Computed values

| Compound | Space group | Case | Functional | Remark | Conduction band minimum below the vacuum level [eV] |
|---|---|---|---|---|---|
| ordered Mg0.5Zn0.5O | R-3m, rhombohedral | (11-20) facet, 7.6 Å thick film | DFT-PBE | - | 3.9 |
| WMo3O12 | Cm | sheet, 1 layer | DFT (LDA) | doubtful | 7.7 |
| In2AlP2As | P3m1, trigonal | (11-20) facet, 6.2 Å thick film | PBE0@PBE | - | 4.1 |
| MgCaO2 (magnesium calcium oxide) | R-3m, rhombohedral | (10-10) facet, 4.6 Å thick film | DFT-PBEsol | - | 1.8 |